* cubic Ca₃TlN (space group Pm3̄m, No. 221), sodium at the calcium position, 1 out of 24: BEEF-vdW substitution energy 1.17 eV
* tetragonal InAl₂As₂Sb (space group I4̄m2, No. 119), germanium at the arsenic position, 1 out of 10: HSE06 hybrid DFT (remark: doubtful: it includes the strain energy of another functional's geometry) substitution energy 1.88 eV